Pt₂BaAs₂ [P2₁/m]; r2SCAN; electron occupation of the 4p subshell per arsenic atom 3.7; occupied As 4p band centre relative to EF -3.93 eV
In₄Rh₂YLa [Amm2]; r2SCAN; partial DOS of La 5d states at EF per eV and La atom 0.50; partial DOS of La 4f states at EF per eV and La atom 0.065; partial DOS of Y 4d states at EF per eV and Y atom 0.58; partial DOS of Rh 4d states at EF per eV and Rh atom 0.31; partial DOS of In 5s states at EF per eV and In atom 0.048; partial DOS of In 5p states at EF per eV and In atom 0.32
Cs2GdErTe4 [P-3m1]; r2SCAN+rVV10; total magnetic moment without the Er 4f contribution 0.00 μB per formula unit
RbGe₃P₃ [Pmc2₁]; r2SCAN+rVV10; mean atomic volume 26.3 A^3/atom
Ba6P3S [P21/c]; r2SCAN+rVV10; ωp 0.95 eV; rms band velocity at the Fermi level 2.04 ×10⁵ m/s; product of electrical resistivity ρ and carrier mean free path λ 119 ×10⁻¹⁶ Ω m²; ωp,min 0.84 eV; maximum plasma frequency 1.08 eV; resistivity scaling figure of merit ρλ for the best axis 93.2 ×10⁻¹⁶ Ω m²
PtPd₂Ta [I4/mmm]; r2SCAN; N(EF) with SOC 0.39 per eV per atom
CrYO₃ [C2/c]; r2SCAN+U; electron occupation of the 4d subshell per yttrium atom 1.2; DOS-weighted average of E − E_VBM over occupied Y 4d states -3.86 eV; electron occupation of the 3d subshell per chromium atom 4.1; DOS-weighted average of E − E_VBM over occupied Cr 3d states -2.35 eV; electron occupation of the 2p subshell per oxygen atom 5.0; DOS-weighted average of E − E_VBM over occupied O 2p states -3.43 eV
Cs2CrBr2Cl4 [Fmmm]; r2SCAN+U+rVV10; partial DOS of Cr 3d states at EF per eV and Cr atom 0.65; partial DOS of Br 4p states at EF per eV and Br atom 1.57; partial DOS of Cl 3p states at EF per eV and Cl atom 0.50
BaFe₂P₂O₈ [P1]; r2SCAN+U; Pugh's ratio B/G 1.80; longitudinal speed of sound 5.39 km/s; transverse wave speed cT 3.05 km/s; vm 3.39 km/s; T_Debye 435 K; minimum lattice thermal conductivity 1.2 W/m·K
CuMnSbS4 [Imma]; r2SCAN; shear modulus of elasticity 28.9 GPa; E-modulus 77.0 GPa; Poisson's ratio 0.33; ρ 4.45 g/cm^3; bulk modulus B 76.1 GPa; universal elastic anisotropy index 1.3
Ru₃SrO₉ [P2₁/m]; r2SCAN; shear modulus of elasticity 84.6 GPa; E-modulus 208 GPa; Poisson's ratio 0.23; ρ 5.60 g/cm^3; bulk modulus B 126 GPa; universal elastic anisotropy index 0.74
Er2ReC2 [Pnma]; r2SCAN (remark: metallic, and in good metals electrons carry most of the heat); Pugh's ratio B/G 1.63; longitudinal speed of sound 4.70 km/s; transverse wave speed cT 2.73 km/s; vm 3.03 km/s; T_Debye 358 K; minimum lattice thermal conductivity 0.89 W/m·K
CrCuO₂ [P6₃/mmc]; r2SCAN+U; principal component of the electric field gradient at the copper site -7.98 ×10²¹ V/m²; η of the EFG at Cu 0.00; magnitude of CQ(Cu) 42.4 MHz; maximum copper nuclear quadrupole resonance (NQR) frequency 21.2 MHz; principal component of the electric field gradient at the chromium site 1.43 ×10²¹ V/m²; η of the EFG at Cr 0.16
Au₃GeBi₂ [Imm2]; r2SCAN; average QTAIM charge of Au -0.54 e; average QTAIM charge of Ge 0.48 e; average QTAIM charge of Bi 0.57 e
Pd2MoO6 [P42/mnm]; r2SCAN; principal component of the electric field gradient at the molybdenum site -11.6 ×10²¹ V/m²; η of the EFG at Mo 0.24; magnitude of CQ(Mo) 6.16 MHz; maximum molybdenum nuclear quadrupole resonance (NQR) frequency 1.83 MHz
GeF₄ [I4/mmm]; r2SCAN+rVV10 shifted to the HSE06 gap; no(589 nm) 1.49; RI at 589 nm (along c) 1.53